Computed values

- KSiB<sub>2</sub> (I4/mmm): r2SCAN bulk modulus 44 GPa
- SrSi<sub>2</sub>O<sub>2</sub>N<sub>2</sub> (P2<sub>1</sub>): PBE formation enthalpy -2.05 eV per atom
- K<sub>2</sub>Zr(BO<sub>3</sub>)<sub>2</sub> (R-3m): r2SCAN bulk modulus 78 GPa
- K2LiAs3Te3O18 (P3): r²SCAN+rVV10 net magnetization 0.00 μ_B/atom